First-principles data

Ti8C5 (R-3m, #166); GGA-PBE; unit-cell parameter a: 6.135 angstrom; c-axis length: 14.88 angstrom; volumetric mass density: 4.552 g/cm^3; average nearest-neighbor distance: 2.115 angstrom; minimum first-shell distance around Ti: 2.105 angstrom; longest center-to-vertex distance in the Ti coordination polyhedron: 2.166 angstrom [measured: a = 6.115, c = 14.9 Å (trigonal ordered)]